Computed values

Task: estimate the MACE-MPA-0 (machine-learned potential) result for monoclinic Ge2SnO4 (space group C2/m, no. 12).
Answer: bulk modulus B0 58 GPa

Q: What does r2SCAN meta-GGA give for tetragonal FeIr4Mg3 (space group P4/mmm, no. 123)?
A: The bulk modulus B0 is 177 GPa.